First-principles data

1. beta-Si3N4 (P63/m), interstitial O next to interstitial O, net spin 0 μB at charge 0 and 1 μB at charge -1, in a metastable form at charge 0: HSE acceptor ionization energy (0/-) 1.61 eV, E_c − ε(0/-) 4.16 eV
2. 2H-WSe2 (P63/mmc), interstitial Al: HSE (remark: a lower state may be missing; a charge may not be stable; this method missed its lab check) ε(3+/2+) − E_v 0.00 eV